First-principles data

Q: What does r2SCAN+D3(BJ) give for a neutral Ga vacancy (site 4 of 8) in ordered GaP0.25As0.75 (space group #156) (48-atom supercell, referenced to the pure elements) (remark: doubtful: it includes the strain energy of another functional's geometry)?
A: The ΔEf is 4.79 eV.

Q: What does PBEsol+U give for β-NiUO4?
A: The calculated largest spacing between adjacent energy levels near the Fermi level is 2.283 eV and the calculated E_gap (HOMO-LUMO) is 2.283 eV.

Task: estimate the SG4 result for CaZnAs (space group C2/m) (remark: doubtful: it includes the strain energy of another functional's geometry).
Answer: formation energy from the elements -0.71 eV/atom

Q: What does HSE06 give for Na substituting for Mg in MnSc2MgO6 (space group #148) (site fraction 1/4)?
A: The calculated largest spacing between adjacent energy levels near the Fermi level is 3.492 eV, the calculated E_gap (HOMO-LUMO) is 0.000 eV, the net spin magnetic moment per cell is 11 Bohr magnetons and the maximum local spin moment is 2.954 Bohr magnetons.

Task: estimate the SOGGA result for Sn3PbSe4 (space group #6).
Answer: average electron effective mass 0.20 m_e

Task: estimate the r2SCAN result for a neutral Ga vacancy in BiGaRbH (space group #156) (36-atom supercell, referenced to the pure elements) (remark: doubtful).
Answer: ΔEf 1.43 eV

Task: estimate the r2SCAN result for RhIrMg4Ge2 (space group #187).
Answer: average volume per atom 17.3 Å3/atom

Task: estimate the TM result for Al substituting for Hg in HgCd2Te3 (space group #9) (site fraction 1/6) (remark: doubtful: it includes the strain energy of another functional's geometry).
Answer: ΔE_sub 0.11 eV

Q: What does r2SCAN give for a neutral Al vacancy (next to 6 Al and 6 Ti) in Al2NbTi5C4 (space group #156) (48-atom supercell)?
A: The avg. 1NN radial relaxation around the defect (+ outward, − inward) is 0.004 Å and the maximum change in position of a host atom is 0.066 Å.

Task: estimate the r2SCAN result for SnZn6Sc6Si2 (space group #12).
Answer: formation energy from the elements -0.46 eV/atom

Q: What does r2SCAN+rVV10 give for Cu substituting for Ni in Ti4Ni2O (space group Fd-3m) (1 in 8)?
A: The ΔE_sub is 0.56 eV.

Task: estimate the PBEsol result for a neutral Sn vacancy (6-fold site) in Sn2Mn3S2 (space group #166) (28-atom supercell, referenced to the pure elements).
Answer: ΔEf 2.94 eV

Task: estimate the vdW-DF3-opt2 result for a neutral vanadium vacancy (next to 8 V) in RhV8 (space group #139) (27-atom supercell, Rh-rich conditions) (remark: doubtful: it includes the strain energy of another functional's geometry).
Answer: ΔEf 2.73 eV

Task: estimate the PBEsol result for a GaNi3Pt4(100) slab (space group #139) (3.8 Å thick film).
Answer: DOS within ~0.2 eV of EF 1.312 states/eV per atom, spin polarisation in the vicinity of the Fermi level -58.09 % and maximum local spin moment 0.845 Bohr magnetons

Task: estimate the r2SCAN+D3(BJ) result for Pd substituting for Nb in fergusonite LaNbO4 (space group C2/c) (1 in 4).
Answer: net spin magnetic moment per cell 1 Bohr magnetons and maximum local spin moment 0.311 Bohr magnetons

Q: What does mBEEF give for Sc4Ru2GaSn (space group R-3m)?
A: The DOS within ~0.4 eV of EF is 0.492 states/eV per atom.

Task: estimate the evGW@r2SCAN result for Ba2MgTeO6 (space group Fm-3m).
Answer: calculated largest spacing between adjacent energy levels near the Fermi level 4.970 eV and calculated E_gap (HOMO-LUMO) 4.970 eV

Q: What does r2SCAN give for neutral Y on the Zn site in Zn6Hf2Y (space group #191) (27-atom supercell)?
A: The DOS within ~0.4 eV of EF is 0.501 states/eV per atom.

Task: estimate the HISS result for the (110) surface of IrNi3 (space group P4/mmm) (7.3 Å film).
Answer: calculated E_gap 0.00 eV

Q: What does HSEsol+SOC give for Ce substituting for Ta in AlB2-type tantalum diboride (space group #191) (12.5% Ce-doped)?
A: The DOS within ~0.4 eV of EF is 0.304 states/eV per atom.

Task: estimate the PBEsol result for a GaIrRuV(110) slab (space group #216) (6.4 Å thick film).
Answer: DOS within ~0.2 eV of EF 0.612 states/eV per atom and maximum local spin moment 0.000 Bohr magnetons

Task: estimate the SCAN result for La8GeP3Te4 (space group #166).
Answer: DOS within ~0.4 eV of EF 0.363 states/eV per atom

Task: estimate the rVV10 result for La2InGaO6 (space group C2/m) (remark: doubtful: it includes the strain energy of another functional's geometry).
Answer: formation energy from the elements -2.75 eV/atom

Q: What does rVV10 give for a 2D sheet of ordered In0.5Al0.5Cl3 (space group #5) (4L)?
A: The electron affinity (EA) is 4.56 eV.